At the LDA level, the neutral V_O defect in rutile OsO2 (24-site supercell) shows a DOS within ~0.4 eV of EF of 0.649 states/eV per atom.
According to PBEsol, BaYCu2O5 (space group P4/mmm) has a DOS within ~0.4 eV of EF of 0.457 states/eV per atom.
At the PBE level, TaSi3C4 (space group P3m1) shows a DOS within ~0.4 eV of EF of 0.282 states/eV per atom.
According to optB88-vdW, Be2Ge2As3P (space group Pm) has a DOS within ~0.4 eV of EF of 0.058 states/eV per atom.
At the r²SCAN+rVV10 level, the Hf_Ti defect (3-fold site) in Ti3AlC2 MAX phase (1 out of 24) shows a DOS within ~0.4 eV of EF of 0.293 states/eV per atom.
At the AM05 level, Ti4C3 (space group C2/m) ((10-10) biaxial strain, ε∥ = +3%) shows a DOS within ~0.4 eV of EF of 0.621 states/eV per atom.
According to PBEsol, TaVN (space group P4/nmm) has a DOS within ~0.4 eV of EF of 0.484 states/eV per atom.
At the WC level, the Al_Sn defect in white tin (Sn) (dopant: Al, 12.5%) shows a DOS within ~0.4 eV of EF of 0.501 states/eV per atom.
At the MS2 level, the Bi_Te defect in WHfSe2Te2 (space group P-6m2) (1 out of 8) (remark: doubtful: the cells may differ in a second way, such as a distortion that only some of them made, so their differences needn't come from the stated change) shows a DOS within ~0.4 eV of EF of 0.441 states/eV per atom.
At the SCAN level, ZrTaW2Si8 (space group C222) shows a DOS within ~0.4 eV of EF of 0.315 states/eV per atom.
According to RPBE, SnGe2 (space group C2/m) has a DOS within ~0.4 eV of EF of 0.075 states/eV per atom.
At the PBE+rVV10L level, rock-salt ZrC shows a DOS within ~0.4 eV of EF of 0.159 states/eV per atom.
According to r2SCAN, the Cu_Ru defect (site 1 of 3) in Ru3Ir5 (space group Amm2) (dopant: Cu, 16.7%) has a DOS within ~0.4 eV of EF of 0.937 states/eV per atom.
According to revPBE, Ag6Pb6Au2BiSb (space group Amm2) has a DOS within ~0.4 eV of EF of 0.362 states/eV per atom.
According to PBE, TiNbN2 (space group Pmm2) has a DOS within ~0.4 eV of EF of 0.573 states/eV per atom, a G_VRH of 172.3 GPa, an E_Hill of 428.5 GPa and a Poisson's ratio (Hill) of 0.243.
According to r²SCAN+D3(BJ)+SOC, Zn substituting for Al in TiNbRu4Al2 (space group R-3m) (1 in 8) (remark: doubtful) has a DOS within ~0.4 eV of EF of 0.522 states/eV per atom.
At the r2SCAN level, the W_Mo defect (site 1 of 2) in MoN (space group P6_3/mmc) (dopant: W, 25%) shows a DOS within ~0.4 eV of EF of 0.356 states/eV per atom.
At the r2SCAN level, Nb substituting for Ta in YTaC2 (space group R-3m) (1 in 7) shows a DOS within ~0.4 eV of EF of 0.165 states/eV per atom.
According to LDA, TiNi5 (space group F-43m) has a DOS within ~0.4 eV of EF of 1.056 states/eV per atom.
At the revTPSS level, Mo substituting for Fe in LiFeP (space group P4/nmm) (1 in 8) shows a DOS within ~0.4 eV of EF of 0.459 states/eV per atom, a spin polarization near the Fermi level of -23.48 %, a net spin magnetic moment per cell of 3.578 μ_B and a largest local magnetic moment (spin contribution) of 0.914 μ_B.
At the r2SCAN level, Co3Pt3Ni2 (space group R3m) shows a DOS within ~0.4 eV of EF of 0.953 states/eV per atom, a spin polarization near the Fermi level of -65.31 % and a largest local magnetic moment (spin contribution) of 2.156 μ_B.
At the PBE level, the neutral Pt_Te defect in PtSeTe (space group P3m1) (27-site supercell) shows a DOS within ~0.4 eV of EF of 0.305 states/eV per atom.
At the WC level, Ta2TiVB4 (space group P2/m) shows a DOS within ~0.4 eV of EF of 0.263 states/eV per atom.
At the PBE level, the neutral V_Pd defect in L10 PdPt (32-site supercell) (remark: doubtful) shows a DOS within ~0.4 eV of EF of 1.523 states/eV per atom.
According to PBE, Se substituting for N (next to 3 Hf and 3 Ti) in HfTi2N3 (space group P-3m1) (8.33% Se) has a DOS within ~0.4 eV of EF of 0.410 states/eV per atom.
According to PBEsol, the neutral Ni_Al defect in CoNi3Al4 (space group Im-3m) (32-site supercell) has a DOS within ~0.4 eV of EF of 0.544 states/eV per atom, a spin polarization near the Fermi level of -8.75 % and a largest local magnetic moment (spin contribution) of 0.650 μ_B.
At the PBE level, MoGeSi (space group Pnma) shows a DOS within ~0.4 eV of EF of 0.120 states/eV per atom.
At the r2SCAN level, the neutral V_Ti defect in ZrTiN2 (space group R-3m) (32-site supercell) shows a DOS within ~0.4 eV of EF of 0.326 states/eV per atom.
At the GFN1-xTB (tight binding) level, a neutral Nb-on-Mo antisite in NbMoSe4 (space group P-6m2) (24-atom cell) shows a DOS within ~0.4 eV of EF of 0.735 states/eV per atom.
At the PBE+D3(BJ) level, the neutral V_Se defect (site 1 of 3) in TiPt2Se6 (space group P-3m1) (36-site supercell) shows a DOS within ~0.4 eV of EF of 0.344 states/eV per atom.
At the r2SCAN level, Ti7Nb3Si6 (space group P-62m) shows a DOS within ~0.4 eV of EF of 0.792 states/eV per atom.
At the PBEsol level, Sn3SiGe3C (space group P3m1) shows a DOS within ~0.4 eV of EF of 0.277 states/eV per atom.